DFT results

Task: estimate the r²SCAN+rVV10//rev-vdW-DF2 result for hydrogen-assisted abstraction IrF6* + H* → IrF5* + HF* on Ir(211) precovered with 5.5 H per nm² (surface cell area 1.09 nm²) (remark: the same calculation in rev-vdW-DF2 missed its lab check on clean surfaces' barriers; only an estimate, as no saddle converged).
Answer: transition-state energy relative to the separately adsorbed reactants 0.91 eV